According to GGA-PBEsol, zinc blende AlN with Gd on 16.7% of the cation sites (stress-free, one quasi-random Al40Gd8N48 cell) (remark: not checked against measurements) has an a-axis lattice constant of 4.525 angstrom.
According to r²SCAN+rVV10, La-doped wurtzite GaN with La on 33.3% of cation sites ((0001) film at +3% biaxial strain, one quasi-random Ga32La16N48 cell) (remark: not checked against measurements) has an a-axis lattice constant of 3.534 angstrom and a c-axis lattice constant of 5.360 angstrom.